r2SCAN on HSE06 geometries predicts that a La_Zr-Ta_Zr pair in monoclinic zirconia (charge +1, spin 1/2, about C1 symmetry, nucleus: Zr with 7 O at 2.03 to 2.27 Å, 2.27 Å from the atom with the most spin) (remark: hardly checked against measurements for such a metal; a lower, rearranged state exists; the isotropic part is numerically unsure by about 3 MHz; the isotropic part lacks core polarization; in a test radical the isotropic part was over 25% off the all-electron value) has an isotropic ⁹¹Zr HFCC of 4.93 MHz. DD-r2SCAN gives a B_Si-P_Si pair in alpha-quartz silica in P3221 (net spin 1 μB at charge +1 and 0 μB at charge 0, in a metastable form at charge 0) (remark: such values missed their lab check) a vertical luminescence energy for conduction-band electron capture, initial defect charge +1 of 4.82 eV, a vertical electron photoionization energy of the defect in charge state 0 of 9.75 eV, a vertical emission energy for radiative hole capture at charge state 0 of 0.83 eV and a vertical hole photoionization energy of the defect in charge state +1 of 5.77 eV. RPBE on r2SCAN geometries gives W_Mo in Mo3Si (trimolybdenum silicide) in Pm-3n (remark: not checked against measurements) a solution energy of W relative to bulk W and bulk Mo of 0.34 eV. r2SCAN+rVV10 predicts that the etch step H2O2(g) → H2O (near the surface, with no covalent bond to it) + O (on the site's neighbour Si and a further Si), with the surface's Si-Si and As-Si parted (the first reaction of H2O2 near the Si-Si back bond of (*Si)2(*SiH)SiH; doped with As; As in place of a subsurface Si, two bonds from the site) on Si(100)-(2×1):H with one H per dimer atom (1.18 nm² cell) (remark: a state is metallic, and so sensitive to the k-mesh) has a TS bond distance of the O–O bond cleaved in the reaction of 1.61 Å and a lower limit for the imaginary reaction-coordinate frequency of the activated complex of 710 cm^-1.